Simulation summary

cubic yttrium(III) oxide (Ia-3, #206), Gd_Y center, Wyckoff 24d, CN = 6 (O), d_avg = 2.28 Å / HSE06 hybrid DFT (remark: this charge state isn't settled) / shortest Gd–O bond length, q = +2 2.25 Å / displacement of Gd from the lattice site in charge state +2 0.21 Å / shortest Gd–O bond length, q = 0 2.29 Å / displacement of Gd from the lattice site in charge state 0 0.01 Å / shortest Gd–O bond length, q = -1 2.28 Å / displacement of Gd from the lattice site in charge state -1 0.13 Å
monoclinic hafnium dioxide, Gd_Hf center / r2SCAN meta-GGA / shortest Gd–O bond length, q = +1 2.19 Å / displacement of Gd from the lattice site in charge state +1 0.19 Å / shortest Gd–O bond length, q = 0 2.18 Å / displacement of Gd from the lattice site in charge state 0 0.11 Å
α-gallia (R-3c, #167), Gd_Ga center / DD-RSH-CAM / shortest Gd–O bond length, q = +2 2.08 Å / displacement of Gd from the lattice site in charge state +2 0.55 Å / shortest Gd–O bond length, q = +1 2.14 Å / displacement of Gd from the lattice site in charge state +1 0.35 Å / shortest Gd–O bond length, q = 0 2.13 Å / displacement of Gd from the lattice site in charge state 0 0.29 Å
rutile titanium(IV) oxide, Gd_Ti center / r2SCAN meta-GGA / shortest Gd–O bond length, q = +1 2.13 Å / displacement of Gd from the lattice site in charge state +1 0.58 Å / shortest Gd–O bond length, q = -1 2.15 Å / displacement of Gd from the lattice site in charge state -1 0.31 Å
rhombohedral IGZO (ZnInGaO4) (R3m, #160), Gd_Ga center / r2SCAN meta-GGA / shortest Gd–O bond length, q = 0 2.13 Å / displacement of Gd from the lattice site in charge state 0 0.07 Å
orthorhombic lead zirconium oxide, Gd_Zr center / r2SCAN meta-GGA (remark: this charge state isn't settled) / shortest Gd–O bond length, q = +1 2.20 Å / displacement of Gd from the lattice site in charge state +1 0.07 Å / shortest Gd–O bond length, q = -1 2.20 Å / displacement of Gd from the lattice site in charge state -1 0.04 Å
α-quartz SiO2 (P3221), Gd on Si's site / r2SCAN meta-GGA / shortest Gd–O bond length, q = +3 2.08 Å / displacement of Gd from the lattice site in charge state +3 2.43 Å / shortest Gd–O bond length, q = +2 2.16 Å / displacement of Gd from the lattice site in charge state +2 1.71 Å / shortest Gd–O bond length, q = +1 2.08 Å / displacement of Gd from the lattice site in charge state +1 1.56 Å
cubic dicopper oxide (Cu2O) (Pn-3m, #224), Gd_Cu center / DD-RSH-CAM (remark: this charge state isn't settled) / shortest Gd–O bond length, q = +2 2.17 Å / displacement of Gd from the lattice site in charge state +2 1.09 Å / shortest Gd–O bond length, q = +1 2.18 Å / displacement of Gd from the lattice site in charge state +1 1.10 Å
Si2ON2 (Cmc21), Gd on Si's site / DD-RSH-CAM / shortest Gd–O bond length, q = +3 2.09 Å / displacement of Gd from the lattice site in charge state +3 2.49 Å / shortest Gd–O bond length, q = 0 2.07 Å / displacement of Gd from the lattice site in charge state 0 0.95 Å / shortest Gd–O bond length, q = -1 2.06 Å / displacement of Gd from the lattice site in charge state -1 0.42 Å
triclinic hafnium zirconate (HfZrO4) (P-1, #2), Gd_Hf center, atomically ordered alloy / r2SCAN meta-GGA (remark: this charge state isn't settled) / shortest Gd–O bond length, q = +1 2.19 Å / displacement of Gd from the lattice site in charge state +1 0.16 Å